First-principles data

Q: What does HSE06 give for Sc_Hf-F_O in ordered Hf₀.₅Zr₀.₅O₂ (Pc) (polar orthorhombic phase, Hf and Zr in alternate (001) planes, charge -1, spin 1/2, on the O site with 2 Hf and 1 Zr at a mean 2.11 Å, about C1 symmetry, nucleus: F with 1 Sc at 2.13 Å, 1 Hf at 2.24 Å and 1 Zr at 2.34 Å, part of the defect, 2.34 Å from the atom with the most spin)?
A: The spin-up minus spin-down electron count in the atom's Voronoi cell is 0.012 electrons and the net p-electron spin within the atom's projector augmented-wave sphere is 0.001 electrons.

Q: What does HSE06 give for Nᵢ-Cl_C in 4H-carborundum (4H polytype, charge -1, spin 1/2, on the hexagonal site of C, about Cs symmetry, nucleus: Si with 3 C at 1.90 Å, 1 Cl at 1.94 Å and 3 Si at 2.51 Å, with the most spin)?
A: The spin-up minus spin-down electron count in the atom's Voronoi cell is 0.278 electrons, the PAW-sphere s spin population of the atom is 0.042 electrons, the net p-electron spin within the atom's projector augmented-wave sphere is 0.076 electrons and the d-projected spin magnetization within the atom's PAW sphere is 0.032 electrons.

Q: What does DD-PBE0 on HSE06 geometries give for Mn_Ge in germanium-I (at the measured lattice, charge -2, spin 5/2, about Td symmetry, nucleus: Mn with 4 Ge at 2.45 to 2.46 Å, part of the defect and with the most spin)?
A: The spin-up minus spin-down electron count in the atom's Voronoi cell is 4.333 electrons.

Q: What does r²SCAN on HSE06 geometries give for Co on Sn's site in rutile SnO2 (P42/mnm) (charge -1, spin 2, about D2h symmetry, nucleus: Co with 6 O at 2.01 to 2.04 Å, part of the defect and with the most spin)?
A: The spin-up minus spin-down electron count in the atom's Voronoi cell is 3.113 electrons.

Q: What does r²SCAN on HSE06 geometries give for W_Hf in polar orthorhombic hafnium(IV) oxide (Pca2₁) (charge -1, spin 3/2, about C1 symmetry, nucleus: Hf with 7 O at 2.04 to 2.23 Å, 3.41 Å from the atom with the most spin) (remark: the electron may be partly the host's own)?
A: The spin-up minus spin-down electron count in the atom's Voronoi cell is 0.008 electrons.

Q: What does PBEsol on HSE06 geometries give for F on O's site next to F on O's site in HfSiO4 (I41/amd) (charge +1, spin 1/2, about C2 symmetry, nucleus: Si with 2 O at 1.63 Å and 2 F at 1.79 Å, with the most spin) (remark: this charge is never the stable one)?
A: The spin-up minus spin-down electron count in the atom's Voronoi cell is 0.526 electrons.

Q: What does PBEsol on HSE06 geometries give for F_O-Ca_Zr in monoclinic zirconium(IV) oxide (P2₁/c) (charge 0, spin 1/2, on the O site with 3 Zr at a mean 2.09 Å, about C1 symmetry, nucleus: Ca with 1 F at 2.23 Å and 6 O at 2.26 to 2.40 Å, part of the defect, 2.36 Å from the atom with the most spin) (remark: this charge is never the stable one)?
A: The spin-up minus spin-down electron count in the atom's Voronoi cell is 0.015 electrons.

Q: What does HSE06 give for N_O-N_O in cubic yttrium sesquioxide (charge -1, spin 1/2, about C2 symmetry, nucleus: Y with 1 N at 2.29 Å and 5 O at 2.29 to 2.34 Å, 2.29 Å from the atom with the most spin, mean of 2 alike) (remark: this charge is never the stable one)?
A: The spin-up minus spin-down electron count in the atom's Voronoi cell is -0.003 electrons, the PAW-sphere s spin population of the atom is -0.001 electrons, the net p-electron spin within the atom's projector augmented-wave sphere is -0.002 electrons, the d-projected spin magnetization within the atom's PAW sphere is -0.003 electrons and the f-projected spin magnetization within the atom's PAW sphere is 0.001 electrons.

Q: What does r²SCAN on HSE06 geometries give for Fe_C in cubic diamond (carbon) (charge +1, spin 1/2, about D2d symmetry, nucleus: C with 4 C at 1.54 to 1.55 Å, 2.96 Å from the atom with the most spin, mean of 12 alike)?
A: The spin-up minus spin-down electron count in the atom's Voronoi cell is -0.001 electrons.

Task: estimate the PBEsol on HSE06 geometries result for Beᵢ in diamond cubic elemental silicon (Fd3̄m) (charge +1, spin 1/2, about D3d symmetry, nucleus: Si with 1 Be at 2.30 Å and 4 Si at 2.35 to 2.43 Å, 2.3 Å from the atom with the most spin, mean of 6 alike).
Answer: spin-up minus spin-down electron count in the atom's Voronoi cell 0.022 electrons

Q: What does DD-PBE0 on HSE06 geometries give for Ge on Al's site next to O on N's site in wurtzite AlN (P63mc) (charge +1, spin 1/2, about Cs symmetry, nucleus: Al with 4 N at 1.87 to 1.90 Å, 3.09 Å from the atom with the most spin, mean of 2 alike) (remark: this charge is never the stable one)?
A: The spin-up minus spin-down electron count in the atom's Voronoi cell is 0.012 electrons.

Q: What does PBEsol on HSE06 geometries give for Cr_Ga in zincblende gallium monophosphide (F4̄3m) (charge 0, spin 3/2, about C3v symmetry, nucleus: P with 3 Ga at 2.35 to 2.38 Å and 1 Cr at 2.36 Å, 2.36 Å from the atom with the most spin, mean of 3 alike)?
A: The spin-up minus spin-down electron count in the atom's Voronoi cell is -0.051 electrons.